Calculated properties

We ran HSE06-D3(BJ)//r²SCAN+rVV10 with a ωB97M-V cluster correction on the reaction SiH2Cl2(g) → SiH2Cl* + Cl* (dissociative adsorption) at two bonded surface atoms (bare Ge and bare Ge) on otherwise H-terminated Si(110) (periodic surface cell, 1.25 nm²) (remark: r2SCAN+rVV10 missed its lab check on barriers) and found that its surface reaction barrier from the adsorbed reactant, E_act is 0.47 eV, its apparent activation energy (TS relative to the separated reactants) is -0.01 eV, its activation energy of the reverse reaction is 1.74 eV and its overall reaction barrier, maximum energy rise from any state to a subsequent state is 0.47 eV.
When the aqueous equilibrium [MnF(H2O)5]²⁺ + F⁻ ⇌ [MnF2(H2O)4]⁺ + H2O is calculated with r²SCAN-D4/SMD//B3LYP-D4 with 12 explicit outer waters (remark: the same calculation in ωB97M-V/SMD missed its lab check; the method's mean absolute error on like measurements is 1.9 log units), the log10 of the complex formation constant at 25 °C is 6.0.
When a Ga atom (bonded to 4 O; 2.70 Å from the defect) at interstitial H (charge +1; as a hydroxyl; nearest metals Ga at 2.4 Å, Zn at 2.5 Å, Ga at 2.7 Å, Ga at 3.4 Å and Zn at 3.5 Å) in InGaZnO₄ in a low-density amorphous state at 5.24 g/cm³ is calculated with DFT-r2SCAN (remark: such values missed their lab check; a learned potential made the glass), the NQCC C_Q for Ga-71 is -26.7 MHz and the quadrupolar asymmetry is 0.72.
When substitutional Ge on the P site in zinc-blende AlP in F4̄3m (1×10²⁰ cm⁻³ of defects in the -1 charge state, neglecting phonon-carrier scattering) is calculated with PBEsol (partly with r²SCAN force constants) + T-matrix and Boltzmann transport (remark: the same calculation in r2SCAN missed its lab check on dopants that give free carriers; the defect's scattering is probably a little low), the mean phonon-defect scattering rate τ⁻¹ at a frequency of 1 THz is 0.15 ns⁻¹, the mean phonon-defect scattering rate τ⁻¹ at a frequency of 1.5 THz is 1.2 ns⁻¹, the mean phonon-defect scattering rate τ⁻¹ at a frequency of 2 THz is 8.7 ns⁻¹, the mean phonon-defect scattering rate τ⁻¹ at a frequency of 3 THz is 130 ns⁻¹, the mean phonon-defect scattering rate τ⁻¹ at a frequency of 4 THz is 72 ns⁻¹ and the mean phonon-defect scattering rate τ⁻¹ at a frequency of 6 THz is 56 ns⁻¹.
When a freestanding (010)-oriented HfO₂ thin film 6 cation layers thick, cut from the ferroelectric orthorhombic Pca2_1 phase (bulk P along [001], HF surface density of 1 per 26 Å² on each of the two faces) is calculated with r²SCAN+rVV10 (remark: not checked against measurements), the specific surface energy (mean of both faces, relative to the crystal and free HF at 0 K) is 0.75 J/m^2, the energy with respect to the bulk monoclinic (P21/c) phase and isolated HF at 0 K is 249.8 meV per cation, the parent-crystal ΔE vs. bulk monoclinic (P21/c) is 44.8 meV per cation and the total-energy change on adsorption per HF added to the pristine slab (negative if stabilizing) is -2.598 eV.
We ran r²SCAN+rVV10 on the reaction RuCp2 → C10H9Ru* + H* (by C-H scission; RuCp2 = bis(cyclopentadienyl)ruthenium) at a full inhibitor layer of acetic acid (bound by AcOH → C2H3O2* + ½ H2; 6.7 per nm²), less one molecule per cell, on bare Cu(111) (1.48 nm² cell) (remark: an unconfirmed saddle; the inhibitors move aside, over an unknown barrier) and found that its Bader charge of the reacting Cu atom at the transition state is 0.19 e, its Bader charge of the reacting C atom at the transition state is -0.29 e and its Bader charge of the reacting H atom at the transition state is -0.07 e.
We ran a collision-limit estimate on ωB97M-V//PBE0-D3(BJ) on the gas-phase reaction Zr(SiCl3)Cl3 → ZrCl3 + SiCl3 (remark: not checked against measurements) and found that its upper-limit estimate of log10(k∞ / s⁻¹) at T = 200 °C is -6.8, its upper-limit estimate of log10(k∞ / s⁻¹) at T = 300 °C is -2.2 and its upper-limit estimate of log10(k∞ / s⁻¹) at T = 400 °C is 1.0.
When a surface Ni atom (bonded to 4 Si, and to S of the adsorbate; 0.1 Å above the adsorbate-free surface's top heavy atom) beside reacted SOCl2 (split into OS (on Ni and Si) and 2 × Cl (on Si)) on clean NiSi(010) (Pnma setting, b the shortest axis) (at a coverage of 0.89/nm²) is calculated with r²SCAN ΔSCF on r²SCAN+rVV10 geometries (remark: its lab check passed, but had no case like this; the thin slab distorts; the surface is metastable, as it has a lower form; other products may be lower), the Ni 2p3/2 BE shift from the substrate signal is -0.74 eV, the initial-state contribution to the substrate-referenced nickel 2p3/2 binding-energy shift is -0.67 eV and the screening component of the substrate-referenced nickel 2p3/2 binding-energy shift is -0.07 eV.
When a N-site vacancy neighboring substitutional Fe on the Ga site in wurtzite GaN in P6₃mc (charge 0, spin 2, about Cs symmetry, nucleus: Ga with 4 N at 1.95 Å, 3.22 Å from the atom with the most spin) is calculated with PBEsol on HSE06 geometries (remark: the isotropic part lacks core polarization), the A_iso(⁶⁹Ga) is 14.6 MHz and the dipolar hyperfine coupling T(⁶⁹Ga) (A∥ = A_iso + 2T) is 1.35 MHz.
We ran DFT-HSE06 on interstitial Cl in anatase TiO2 in I41/amd (in the lowest form on its migration path) (remark: a rival form or path lies close; not checked against measurements) and found that its charge-state +1 relaxation volume, Fermi level pinned to the valence band edge is 12.9 Å^3 and its defect relaxation volume in charge state +1 at EF = E_CBM is 12.7 Å^3.
When the reaction OH* + FC6H4NH2 → C6H5FN* + H2O on methylated amorphous SiO2 (a model of SiOCH), with 2.8 Si-CH3 and 1.4 OH per nm² (1.45 nm² cell) is calculated with r²SCAN+rVV10 (remark: one patch of a glass that a learned potential made; the slab may have a lower form), the Bader charge of the reacting Si atom at the transition state is 3.32 e, the Bader charge of the reacting O atom at the transition state is -1.29 e, the Bader charge of the reacting N atom at the transition state is -1.46 e and the Bader charge of the reacting H atom at the transition state is 0.57 e.
When the protonolysis channel of the gas-phase MoF₆ + HN(CH₃)₂ reaction leading to Mo(N(CH₃)₂)F₅ + HF is calculated with PBE0-D3(BJ)//ωB97X-D3(BJ) (remark: the same calculation in ωB97M-V missed its lab check on transition metals' reaction enthalpies), the molar reaction enthalpy ΔrH at T = 298 K is -18.0 kJ/mol.
We ran HSE06 at r²SCAN's lattice on a F interstitial neighboring C on a lattice site in diamond cubic Si (defect charge +1, near-Cs geometry, strictly C1) and found that its mean bond length d_F–Si from the defect F to its 2 nearest Si atoms (64-atom host supercell, 1×1×1 k-mesh) is 1.760 angstrom and its mean bond length d_C–Si from the defect C to its 2 nearest Si atoms (64-atom host supercell, 1×1×1 k-mesh) is 1.967 angstrom.
When a surface Ir atom (bonded to 9 Ir, and to Br of the adsorbate; level with the adsorbate-free surface's top heavy atom; one of 3 alike) beside reacted HBr (split into Br (on Ir) and H (on Ir)) on adsorbate-free Ir(111) (at a coverage of 0.98/nm²) is calculated with r²SCAN on r²SCAN+rVV10 geometries (remark: other products may be lower), the Bader charge on Ir in the ground state is 0.01 e and the Ir Bader charge (core-hole state, incl. hole charge) is -0.14 e.
When the reaction O-H* + HfI4 → O-HfI3* + HI on amorphous WO3 with 4.1 OH per nm² (a model of tungsten's native oxide) (1.46 nm² cell, gas at 10 Pa) is calculated with transition-state theory on rev-vdW-DF2//r²SCAN+rVV10 (remark: this method missed its lab check on sticking probabilities; one patch of a glass that a learned potential made), the Arrhenius Ea of the reaction from the adsorbed state at 250 °C is 0.47 eV, the log10 of the surface reaction rate constant relative to the adsorbed state, k in s⁻¹, T = 250 °C is 7.9, the log kb (base 10, backward reaction, s⁻¹) at 250 °C is 6.3 and the log10 of the fraction of impinging molecules that react at 250 °C is -0.7.
When an Al-site vacancy in corundum (Al₂O₃) (overall spin moment 3 μB when the defect charge is +2, 2 μB when it is +1) is calculated with DFT-r2SCAN (remark: the same atoms are lower as another defect; the spin is unsure; such barriers missed their lab check, and real ones can be far lower), the Eb,p (classical, CC diagram, q = +1 before capture) is 0.16 eV.